Calculated properties

1. InN2Sc(1 0 0) slab [C2/m], d_slab = 13.7 Å: GGA-PBEsol average nearest-neighbour interatomic distance 2.233 Å, separation of the film's two opposite outermost atomic planes 11.48 Å, minimum distance between any two atoms 2.135 Å
2. La2O2Se [P-3m1], (11-20) surface, 8.1 Å film: MACE-MPA-0 (machine-learned potential) γ_surf 0.79 J/m²
3. CaO3Sr2 [P-3m1], nitrogen-on-oxygen substitution (N_{O}) (next to 3 Ca and 3 Sr), -2.4% biaxial strain in the (0001) plane (cubic {111}), 16.7% N substitution: PBE0 calculated width of the largest electronic gap close to EF 1.377 eV, calculated HOMO-LUMO energy gap ΔEHL 0.000 eV, total spin moment per cell 1 μB, maximum spin magnetic moment on a single atom 0.702 μB
4. chalcopyrite CaGeN2(1 1 0) slab, d_slab = 7.7 Å: r2SCAN+D3(BJ) (remark: doubtful: it includes the strain energy of another functional's geometry) γ_surf 1.69 J/m²
5. PAsO4 [Pnma], sheet, 2 layers: DFT-LDA conduction band minimum below the vacuum level 5.05 eV
6. GeSiV(1 1 0) slab [F222], d_slab = 8.2 Å: r²SCAN (remark: doubtful: it includes the strain energy of another functional's geometry) γ_surf 2.05 J/m²
7. N2TiZr(11-20) slab [P-6m2], d_slab = 9.2 Å: GGA-PBE density of states within about 0.2 eV of the Fermi energy 0.520 states/eV per atom
8. HfN2Ti [P4/mmm]: DFT-LDA density of states within about 0.4 eV of the Fermi energy 0.379 states/eV per atom